[DD-PBE0] substitutional N at the O site in amorphous InGaZnO4 quenched at 270 K/ps, at an O site originally bonded to Ga at 1.83 Å, Zn at 2.02 Å, In at 2.14 Å, In at 2.21 Å (remark: a learned potential made the glass; not checked against measurements, and a related check on crystals missed; a single hole may be bound too weakly; one site in one model): effective electron–electron correlation energy U = -0.02 eV
[TASK] interstitial H near SiO2 on the (0001) and (000-1) faces of 4H-SiC, 0.3 Å into the amorphous SiO2 from interface 2, the C face, (000-1), of 4H-SiC against SiO2, bonded to 1 C + 1 Si at charge +1, bonded to 1 Si at charge -1 (remark: one site in one model; not converged with the cell's size; its depth differs with its charge; the same calculation in HSE06 missed its lab check): effective correlation energy U (negative for negative-U behavior), charge state 0 = 0.54 eV